Computed values

Compound	Case	Theory	Remark	Result
Ru(0001) surface with a 1/4 ML p(2×2) oxygen adlayer in hcp hollow sites	Cl atom (bonded to 3 Ru of the surface) of reacted SiH2Cl2 (split into ClHSi (on O and Ru), H (on Ru) and Cl (on Ru)), adsorbed at a surface density of 0.99 × 10¹⁴ per cm²	PBEsol ΔSCF on r2SCAN+rVV10 geometries	not checked against measurements; other products may be lower	Cl 2p3/2 BE shift (after adding the work function of the surface without adsorbates, reference: Cl attached to Si in SiH₂Cl₂ vapor) -2.47 eV
(101) surface of α-cristobalite SiO₂ with a single-silanol density of 4.9 nm⁻²	F atom (in C2F4; bonded to C; one of 4 alike) of reacted C2F4 (turned into C2HF4O (with OH from the slab, on Si)), adsorbed at a surface density of 0.61 × 10¹⁴ per cm²	HSE06 ΔSCF on r2SCAN+rVV10 geometries	not checked against measurements; other products may be lower	EB(F 1s) − EB(F 1s, F bonded to C in C₂F₄ gas) -2.21 eV
NH₂NH on NH-precovered Ir(111) (3.9 NH/nm²)	1.03 nm² of surface per periodic cell	r2SCAN+rVV10//rev-vdW-DF2	the same calculation in rev-vdW-DF2 missed its lab check on clean surfaces; the layer has a lower arrangement that the search missed; the search may have missed a lower arrangement of the layer	formation energy relative to NH₃(g) and H₂(g) 1.09 eV; change in adsorption energy relative to the clean surface (positive = weaker binding) 0.82 eV
N2O adsorbed on β-Si3N4(0001) with 6.0 NH2 and 6.0 NH per nm²	coverage 0.67 per nm², intact	rev-vdW-DF2//r2SCAN+rVV10	not checked against measurements	Ead (negative values indicate attraction to the surface) -0.20 eV